Calculated properties

[SCAN] tetragonal Mo2CrPdN in P4/mmm, tetragonal (remark: doubtful): density of states within about 0.4 eV of the Fermi energy = 0.731 states/eV per atom, DOS spin polarization near EF = 1.07 %, largest local magnetic moment (spin contribution) = 2.505 Bohr magnetons
[r²SCAN+D3(BJ)] triclinic ordered ReS0.5SeTe0.5 in P-1, triclinic, sheet, thickness of 2 layers: cleavage energy Ecl = 0.43 J m⁻²